Simulation summary

Within HSE06, the SnO(010) surface (P2<sub>1</sub>2<sub>1</sub>2<sub>1</sub>, #19) (13.6-Å-thick slab) is found to have an average nearest-neighbour interatomic distance of 2.049 Å, a slab thickness between the outermost nuclei of 12.87 Å and a shortest interatomic distance of 1.968 Å.
Within PBEsol, the MgGa<sub>5</sub>(110) surface (C2/m, #12) (7.3-Å-thick slab) is found to have an average nearest-neighbour interatomic distance of 2.619 Å, a slab thickness between the outermost nuclei of 5.119 Å and a shortest interatomic distance of 2.588 Å.